First-principles data

crystal & functional & calculated E$_{gap}$ [eV] & measured \\
\hline
chalcopyrite CuAlTe$_{2}$ & HSE06 & 2.22 & band gap 2.06 eV (approximate) \\